Simulation summary

| Crystal | Space group | System | Method | Result | expt. |
|---|---|---|---|---|---|
| B2 Fe1 Ru1 Sr1 | I-4m2 | - | DFT-PBEsol | lowest zone-centre optic mode frequency (negative when imaginary) 95.24 cm-1 | - |
| Cr1 Li1 Se2 | R3m | - | DFT-HSE06 | lowest zone-centre optic mode frequency (negative when imaginary) 129.5 cm-1 | - |
| Ag2ZnSiO4 | Pc | +3% biaxial strain in the (001) plane, other dimensions held | DFT-PBEsol | lowest zone-centre optic mode frequency (negative when imaginary) 35.00 cm-1 | - |
| Mo5 V3 | P4/mmm | under 4 GPa pressure | PET-OMat-S (machine-learned potential) | lowest zone-centre optic mode frequency (negative when imaginary) 67.23 cm-1 | - |
| Nb4 V1 | C2/m | - | DFT-r2SCAN | lowest zone-centre optic mode frequency (negative when imaginary) 73.94 cm-1 | - |
| Bi4 Mg5 Sr1 | P-3m1 | - | PET-OMat-S+D3(BJ) (machine-learned potential) | lowest zone-centre optic mode frequency (negative when imaginary) 34.30 cm-1; directionally averaged lattice thermal conductivity κL at 300 K 1.455 W/m-K; lattice contribution to the thermal conductivity normal to the c axis at 300 K 1.284 W/m-K; c-axis lattice thermal conductivity at 300 K 1.798 W/m-K; average lattice thermal conductivity of the isotopically pure crystal at 300 K 1.457 W/m-K | - |
| Ag1 C2 Pd1 | R-3m | - | DFT-PBEsol | lowest zone-centre optic mode frequency (negative when imaginary) 83.68 cm-1 | - |
| Ba2 Ge2 Rh1 Ru1 | P-4m2 | -0.5% axial strain in the [100] direction | DFT-PBEsol | lowest zone-centre optic mode frequency (negative when imaginary) 71.75 cm-1 | - |
| KNbO3 | Amm2 | -0.8% biaxial strain in the (010) plane | DFT-PBEsol | lowest zone-centre optic mode frequency (negative when imaginary) 107.8 cm-1; mean high-frequency relative permittivity 5.555; n∞ (orientational average) 2.357 | unstrained KNbO3 (Amm2): electronic permittivity = 4.5 (single crystal, at 1060 nm, square of refractive index at 1.06 um), refractive index = 2.2 (single crystal, at 633 nm) |
| Be1 Te1 | P4_2/mnm | +2% axial strain in the [110] direction | DFT-PBEsol | lowest zone-centre optic mode frequency (negative when imaginary) 24.59 cm-1; mean high-frequency relative permittivity 7.137; n∞ (orientational average) 2.671 | unstrained Be1 Te1 (F-43m): refractive index = 2.65 (at 589 nm); unstrained Be1 Te1 (zinc blende, F-43m): electronic permittivity = 7 (298 K, infrared reflection) |
| Al2 W1 Zn1 | I-4m2 | under 15 GPa pressure | LDA+SOC | lowest zone-centre optic mode frequency (negative when imaginary) 156.0 cm-1 | - |
| HfZrAl | P63/mmc | - | PET-OMat-S (machine-learned potential) | lowest zone-centre optic mode frequency (negative when imaginary) 55.20 cm-1 | - |
| V2HfWS8 | Pmm2 | - | rVV10 | lowest zone-centre optic mode frequency (negative when imaginary) 21.71 cm-1 | - |
| B1 InN | - | uniaxial strain ∥ [110]: +3%, transverse dimensions constant | DFT-PBEsol | lowest zone-centre optic mode frequency (negative when imaginary) 218.0 cm-1 | - |
| Au3 Ca2 Si1 | Pmm2 | - | PET-OMAD-S (machine-learned potential) | lowest zone-centre optic mode frequency (negative when imaginary) 47.07 cm-1 | - |
| Ag3 Mg3 Zn2 | P-62m | - | DFT-PBEsol | lowest zone-centre optic mode frequency (negative when imaginary) 68.18 cm-1 | - |